r²SCAN run on tetragonal SSe4Zn5 (space group I-4m2) finished: mean atomic volume = 22.1 Å3/atom
r²SCAN run on tetragonal HfNb4Sb4 (space group I4/m) finished: net magnetization = 0.00 μB/atom
r2SCAN+rVV10 run on HfZrOs2 (space group Fm-3m) finished: compression modulus = 233 GPa
r²SCAN run on trigonal potassium tellurite (space group P-3) finished: electron polaron level depth (E_CBM − ε_pol) = 1.68 eV, self-trapping energy E_ST for electrons = 0.63 eV, Te-centered electron polaron level depth = 1.68 eV
r2SCAN, averaged at 300 K, over all directions run on monoclinic BLiO3Zn (space group Cc) finished: mean hole effective mass m_h* = 2.67 mₑ
r2SCAN+rVV10 run on monoclinic LiSbSe2 (space group C2/c), neutral V_Se finished: ΔM_tot per vacancy = 0.00 μB
RPBE run on tetragonal Ag4Cu3 (001) surface (space group I4/mmm) finished: E_vac − E_F = 4.04 eV
r2SCAN+rVV10 run on orthorhombic Sn2Zr (space group Fddd) finished: shear elastic modulus = 64 GPa, elastic modulus = 157 GPa
HSE run on rhombohedral B2HoO6Sc (space group R-3) (remark: without spin-orbit coupling) finished: HSE06 minimum same-k energy spacing from the lowest conduction band to the next near the conduction band minimum (up to 5 eV) = 0.38 eV
a search for surface states (r2SCAN+rVV10) run on monoclinic As3Be2PSn2 (space group C2) (remark: may differ on a face or cut of like energy) finished: calculated extent of unoccupied surface states into the band gap = 0.46 eV, calculated extension of filled surface states into the gap from the valence band edge = 0.00 eV, calculated energy range of the band gap covered by surface states = 0.46 eV
r²SCAN run on rhombohedral InY2Zn16 (11-20) surface (space group R3m) finished: surface energy = 1.14 J/m²
HSE run on monoclinic N40Si29Zr (space group Pm) finished: calculated E_g = 4.70 eV
r2SCANh run on monoclinic BiIrO4 (space group P2_1/c) finished: calculated smallest direct gap = 0.47 eV, ρ_calc = 10.17 g/cm³, energy relative to competing phases = 53 meV/atom
r²SCAN run on orthorhombic In3Nd2Rh4 (110) surface (space group Cmce) finished: surface energy = 1.28 J/m²
HSE run on Cu2Cr3TaS8 (space group R-3m) finished: calculated smallest direct gap = 0.51 eV
r2SCAN+rVV10 run on orthorhombic copper(I) dicyanamide (space group Cmcm) finished: ρ_calc = 2.83 g/cm³, energy relative to competing phases = 346 meV/atom, cohesive energy per atom = 5.33 eV atom⁻¹
r²SCAN run on tetragonal TaVW (001) surface (space group I4mm) finished: surface energy = 2.90 J/m²
r2SCAN+rVV10 run on rhombohedral C2TaU (space group R-3m) finished: maximum magnetic moment on an individual atom = 1.15 μB, magnetization = 0.00 T, magnitude of the spin polarization at the Fermi level = 0.00 %, energy change from FM to the most stable non-FM ordering = -21 meV per magnetic atom
r²SCAN run on Gd2S3-type yttria (100) surface (space group Pnma) finished: ionization potential = 6.24 eV
r2SCAN+U run on triclinic Ca16Cr15O48Te (space group P-1) (remark: the magnetic order is undecided) finished: maximum magnetic moment on an individual atom = 2.10 μB, magnetization = 0.33 T, energy change from FM to the most stable non-FM ordering = -6 meV per magnetic atom
HSE run on monoclinic Ga5P3Te3 (space group Pc) finished: formation energy = -0.44 eV atom⁻¹
r2SCAN+rVV10 run on orthorhombic Cu2GeSTe2 (space group Imm2) finished: crystal elongation from the Wulff construction = 1.03, flatness of the Wulff construction = 1.03, percentage of total facet area from the dominant form in the equilibrium morphology = 28 %, average surface energy of the equilibrium crystal shape = 0.454 J/m², nanoparticle formation energy (size 5 nm) = -0.073 eV atom⁻¹, sphericity of the Wulff shape = 0.91
r²SCAN run on La2GeS5 (space group P21/c) finished: ρ_calc = 4.41 g/cm³, energy relative to competing phases = -10 meV/atom, cohesive energy per atom = 5.08 eV atom⁻¹; vs experiment: density 4.45 g/cm³ (monoclinic)
r²SCAN run on cubic magnesium thiochromite (space group Fd-3m) finished: formation energy = -1.25 eV atom⁻¹